chalcopyrite MgSiP2 (I-42d) by r²SCAN => average atomic basin volume of magnesium from Bader analysis 6.8 Å3, average atomic basin volume of silicon from Bader analysis 8.8 Å3, average atomic basin volume of phosphorus from Bader analysis 33.9 Å3
CrNbSe4 (P-6m2, #187) by r²SCAN+rVV10 => cell volume per atom 22 Å³/atom
PtS2 (Pbca) by r²SCAN+rVV10 => atomisation energy per atom including spin-orbit effects 4.24 eV/atom [expt.: PtS2 (P-3m1): cohesive energy 4.25 eV per atom (heats of formation)]
Ca3Ag3Al (C2/m, #12) by r²SCAN => average partial charge on calcium by Bader partitioning 1.36 e, average partial charge on silver by Bader partitioning -1.54 e, average partial charge on aluminum by Bader partitioning 0.54 e
SrMgCu2Zn2 (P-3m1, #164) by r²SCAN => product of resistivity and electron mean free path along the least favourable axis 27.9 ×10⁻¹⁶ Ω m²
La5Te5S (C2/m, #12) by r²SCAN+rVV10 => average atomic basin volume of lanthanum from Bader analysis 24.1 Å3, average atomic basin volume of tellurium from Bader analysis 45.5 Å3, average atomic basin volume of sulfur from Bader analysis 31.9 Å3
Zr2RhIrAs2 (Pm, #6) by r²SCAN => bulk elastic modulus 164 GPa
La6PdAu2 (P2_1/c, #14) by r²SCAN => electron occupation of the 5d subshell per gold atom 9.5, E_F-referenced center of mass of the occupied Au 5d partial DOS -5.10 eV
SrIrGe (P-6m2, #187) by r²SCAN => intraband plasma frequency 4.98 eV, rms electron group velocity at E_F 5.67 ×10⁵ m/s, electrical resistivity times electron MFP 12.7 ×10⁻¹⁶ Ω m², lowest Drude plasma frequency 2.25 eV, largest principal plasma frequency 5.89 eV, ρλ product along the best axis 9.50 ×10⁻¹⁶ Ω m²
Sr5In5Sn (P-6m2, #187) by r²SCAN => unscreened plasma energy of the conduction electrons 2.29 eV, unscreened plasma energy (minimum over polarisation directions) 1.95 eV, lowest plasmon excitation energy 10.73 eV, −Re(ε)/Im(ε) at a wavelength of 633 nm 0.12, solar-weighted absorptance of an optically thick sample 42 %, visible transmittance T_vis at a film thickness of 10 nm 24 %
LaCuSe2 (P2/m, #10) by HSE06 => calculated energy band gap 1.8 eV
Ba2CaP2 (P2_1/c, #14) by r²SCAN+rVV10 => average atomic basin volume of barium from Bader analysis 31.1 Å3, average atomic basin volume of calcium from Bader analysis 14.7 Å3, average atomic basin volume of phosphorus from Bader analysis 44.2 Å3